formula & space group & system & expt. & functional & remark & result \\
\hline
BaSrCu & No. 107 & - & - & DFT-HSE06 & - & ΔHf 0.03 eV/atom \\
Ni3Sn & I4/mmm & -2% biaxial strain in the (110) plane & - & DFT-PBEsol & without LO-TO splitting & top zone-centre optical mode 273 cm⁻¹ \\
Zn6S5Te & Cm & -1% uniaxial strain along [010] & - & DFT-HSE06 & - & wavenumber of the lowest-lying optical phonon at the Brillouin zone centre (negative if imaginary) 49.12 cm⁻¹ \\
NiAs-type MgS & - & - & - & PBEsol on HSE06 bands+SOC & - & electron mobility averaged over all directions at 300 K 106.5 cm² V⁻¹ s⁻¹; basal-plane electron mobility at 300 K 93.05 cm² V⁻¹ s⁻¹; c-axis electron mobility μn (300 K) 133.3 cm² V⁻¹ s⁻¹ \\
CuScSn & P63mc & - & - & DFT (LDA) & - & average DOS within approximately ±0.2 eV of the Fermi level 0.202 states/eV per atom \\
MgSe & No. 136 & - & MgSe (zincblende, F-43m): band gap 4.0 eV & GW (G0W0 from r2SCAN) & - & theoretical band gap 4.47 eV \\
Si₂CGe & No. 115 & - & - & DFT-HSE06 & - & volume 15.0 A^3/atom \\
InGaNAs & No. 26 & - & - & HISS & - & volume 18.2 A^3/atom \\
MgBeZn₂Te₄ & No. 160 & - & - & r2SCAN0 & - & theoretical band gap 3.58 eV \\
V₂Ru & No. 164 & - & - & MS-B86bl & doubtful: it includes the strain energy of another functional's geometry & ΔHf -0.37 eV/atom \\
Y₄TeSe₃F₄ & No. 8 & - & - & DFT-PBEsol & doubtful & static dielectric constant ε0 18.3 \\
SiC & No. 44 & -1.6% (100) biaxial strain & SiC (4H, P63mc): thermal conductivity 4.9 W/(cm K), or 490 W/(m K) (very high purity, lightly n-type) & DFT-r2SCAN & - & wavenumber of the lowest-lying optical phonon at the Brillouin zone centre (negative if imaginary) 259.9 cm⁻¹; direction-averaged lattice contribution to the thermal conductivity at 300 K 254.4 W m-1 K-1; mean κ_lat of the monoisotopic crystal at T = 300 K 278.1 W m-1 K-1 \\
HfZr₂S₆ & No. 162 & - & - & rev-vdW-DF2 & - & maximum zone-centre phonon frequency ω_max of the modelled cell 320.3 cm⁻¹; mixing energy relative to HfS₂ and ZrS₂ in the P3̄m1 structure 0.549 meV per atom \\
Al₂BAs₃ & No. 156 & under 4.5 GPa & - & WC & - & volume 18.9 A^3/atom \\
PtSe2Cl6 & P-1 & - & - & vdW-DF3-opt2 & - & volume 26.2 A^3/atom \\
GdTeSe₂O & No. 129 & - & - & DFT-HSE06 & - & theoretical band gap 0.00 eV \\